Calculated properties

We ran G0W0@ωB97X-D3(BJ)//ωB97X-D3(BJ) on gaseous PO2I (name: iododioxophosphorus) (remark: not checked against measurements) and found that its binding energy of occupied level 10, counted from the highest, with levels of like energy grouped is 23.4 eV, its binding energy of occupied level 11, counted from the highest, with levels of like energy grouped is 31.0 eV and its binding energy of occupied level 12, counted from the highest, with levels of like energy grouped is 32.5 eV.